Calculated properties

compound, space group, case, measured, method, result
ScIn2Al, "P4/mmm, no. 123", -, -, r2SCAN meta-GGA, electronic DOS in a window of about ±0.2 eV centered on the Fermi energy 0.425 states/eV per atom; polarization-averaged intraband plasma energy 5.874 eV; Drude ħω_p (ab-plane component) 5.991 eV; free-carrier plasma energy in the c direction 5.631 eV; orientationally averaged ρλ figure of merit 12.65 10⁻¹⁶ Ω m²; in-plane ρλ product 12.14 10⁻¹⁶ Ω m²
rutile MoO2, P42/mnm, +1.2% shear strain between [110] and [001], -, HSE06 hybrid DFT, electronic DOS in a window of about ±0.2 eV centered on the Fermi energy 0.074 states/eV per atom; spin polarisation of the electronic states near the Fermi level 100 %; maximum atom-resolved spin moment 1.354 Bohr magnetons; energy difference ΔE with respect to the unstrained lattice 0.532 meV per atom; stress in shear 1.270 GPa
Ti4CoSi, "I422, no. 97", -, -, r2SCAN meta-GGA, electronic DOS in a window of about ±0.2 eV centered on the Fermi energy 1.273 states/eV per atom; polarization-averaged intraband plasma energy 2.621 eV; Drude ħω_p (ab-plane component) 1.719 eV; free-carrier plasma energy in the c direction 3.834 eV; orientationally averaged ρλ figure of merit 15.99 10⁻¹⁶ Ω m²; in-plane ρλ product 29.26 10⁻¹⁶ Ω m²
BaCaAlAu2, "I-4m2, no. 119", -, -, DFT (PBEsol), electronic DOS in a window of about ±0.2 eV centered on the Fermi energy 0.671 states/eV per atom; modulus of rigidity (Hill average) 13.40 GPa; modulus of elasticity (Hill average) 37.11 GPa; elastic modulus C11 65.29 GPa; elastic modulus C12 54.66 GPa; elastic modulus C13 42.71 GPa
InB3Sb4, P-4m2, -, -, SCAN, electronic DOS in a window of about ±0.2 eV centered on the Fermi energy 0.106 states/eV per atom
Rh2Ga2Ge, P-3m1, -, -, DFT (PBEsol), electronic DOS in a window of about ±0.2 eV centered on the Fermi energy 0.523 states/eV per atom; modulus of rigidity (Hill average) 48.09 GPa; modulus of elasticity (Hill average) 131.0 GPa; elastic modulus C11 217.0 GPa; elastic modulus C12 118.9 GPa; elastic modulus C13 130.5 GPa
C49 HfSi2, Cmcm, +1.5% biaxial strain in the (010) plane, -, SOGGA, electronic DOS in a window of about ±0.2 eV centered on the Fermi energy 0.255 states/eV per atom; energy difference ΔE with respect to the unstrained lattice 6.650 meV per atom; average of the two in-plane principal stresses (tension taken as positive) 4.464 GPa
Hf4GaAlN2, "P-6m2, no. 187", -, -, r2SCAN meta-GGA, electronic DOS in a window of about ±0.2 eV centered on the Fermi energy 0.303 states/eV per atom
Nb4Mn, "I4/m, no. 87", -, -, AM05, electronic DOS in a window of about ±0.2 eV centered on the Fermi energy 0.917 states/eV per atom
NaBaTi2O6, "P4/mmm, no. 123", -, -, HSE06 hybrid DFT, electronic DOS in a window of about ±0.2 eV centered on the Fermi energy 0.370 states/eV per atom
ScPt2Al, P63/mmc, on the lattice of ScPt2Sn, -, r2SCAN meta-GGA, electronic DOS in a window of about ±0.2 eV centered on the Fermi energy 0.631 states/eV per atom
Sc2CH2, "P-3m1, no. 164", -, -, rMS-RPBEl, electronic DOS in a window of about ±0.2 eV centered on the Fermi energy 0.116 states/eV per atom
L12 TaRh3, "Pm-3m, no. 221", -3.6% [110] uniaxial strain, -, PBEsol+SOC, electronic DOS in a window of about ±0.2 eV centered on the Fermi energy 0.524 states/eV per atom; mean Fermi speed 5.295 10⁵ m/s; energy difference ΔE with respect to the unstrained lattice 29.59 meV per atom; longitudinal stress in uniaxial tension (+) or compression (−) -19.32 GPa
LaCoGa5, "P4/mmm, no. 123", -, -, GAM, electronic DOS in a window of about ±0.2 eV centered on the Fermi energy 0.370 states/eV per atom
Nb2GaC MAX phase, -, biaxially strained by -0.75% in the (0001) plane, -, r2SCAN meta-GGA, electronic DOS in a window of about ±0.2 eV centered on the Fermi energy 0.406 states/eV per atom; energy difference ΔE with respect to the unstrained lattice 1.341 meV per atom; average of the two in-plane principal stresses (tension taken as positive) -2.179 GPa
PdTe5, P2/m, -, -, HISS, electronic DOS in a window of about ±0.2 eV centered on the Fermi energy 0.264 states/eV per atom
MoPd, "Pmma, no. 51", -, -, HSE06 hybrid DFT, electronic DOS in a window of about ±0.2 eV centered on the Fermi energy 0.545 states/eV per atom; mean Fermi speed 4.925 10⁵ m/s
HfGa2, "P6/mmm, no. 191", -, -, HSE06 hybrid DFT, electronic DOS in a window of about ±0.2 eV centered on the Fermi energy 0.123 states/eV per atom
In2BiSe, R-3m, on the lattice of In2BiTe, -, optB86b-vdW, electronic DOS in a window of about ±0.2 eV centered on the Fermi energy 0.496 states/eV per atom; mean Fermi speed 7.550 10⁵ m/s
ZrTi2Si2, "P4/mbm, no. 127", -, -, r²SCAN+SOC, electronic DOS in a window of about ±0.2 eV centered on the Fermi energy 0.737 states/eV per atom
Nb5Ga, Cmmm, -, -, r2SCAN meta-GGA, electronic DOS in a window of about ±0.2 eV centered on the Fermi energy 0.842 states/eV per atom
ordered Si0.5Ge0.25Sn0.25, "Cm, no. 8", -, -, r2SCAN meta-GGA, electronic DOS in a window of about ±0.2 eV centered on the Fermi energy 0.325 states/eV per atom; mean Fermi speed 9.164 10⁵ m/s; polarization-averaged intraband plasma energy 6.882 eV; orientationally averaged ρλ figure of merit 11.52 10⁻¹⁶ Ω m²
WPt5, "P-62m, no. 189", -, -, DFT (PBEsol), electronic DOS in a window of about ±0.2 eV centered on the Fermi energy 1.071 states/eV per atom; modulus of rigidity (Hill average) 83.05 GPa; modulus of elasticity (Hill average) 228.5 GPa; elastic modulus C11 456.1 GPa; elastic modulus C12 233.5 GPa; elastic modulus C13 226.2 GPa
NiCuIn4, "P4/mmm, no. 123", -, -, r2SCAN meta-GGA, electronic DOS in a window of about ±0.2 eV centered on the Fermi energy 0.340 states/eV per atom
NbWAl, I4mm, on the lattice of VWAl, -, DFT-LDA, electronic DOS in a window of about ±0.2 eV centered on the Fermi energy 0.550 states/eV per atom; mean Fermi speed 4.213 10⁵ m/s
ordered Sn0.375Si0.125Ge0.5, "Cm, no. 8", -, -, DFT (PBEsol), electronic DOS in a window of about ±0.2 eV centered on the Fermi energy 0.117 states/eV per atom
MnCu2Al Heusler alloy, -, -, "ordered moment 4 μB (Heusler, for Mn)", HISS, electronic DOS in a window of about ±0.2 eV centered on the Fermi energy 0.262 states/eV per atom; spin polarisation of the electronic states near the Fermi level -23.02 %; maximum atom-resolved spin moment 4.414 Bohr magnetons
SrAg4In, F-43m, on the lattice of SrPt4In, -, rev-vdW-DF2, electronic DOS in a window of about ±0.2 eV centered on the Fermi energy 0.442 states/eV per atom
MgSc2In, Pmmm, -, -, WC, electronic DOS in a window of about ±0.2 eV centered on the Fermi energy 0.959 states/eV per atom
ZrCuIn, "P6_3mc, no. 186", -, -, vdW-DF3-opt2, electronic DOS in a window of about ±0.2 eV centered on the Fermi energy 0.324 states/eV per atom
Zr4V2C3, P31m, -, -, SCAN, electronic DOS in a window of about ±0.2 eV centered on the Fermi energy 0.955 states/eV per atom
TiTaWAl, "Pmmm, no. 47", -, -, HSE06 hybrid DFT, electronic DOS in a window of about ±0.2 eV centered on the Fermi energy 0.613 states/eV per atom; mean Fermi speed 3.635 10⁵ m/s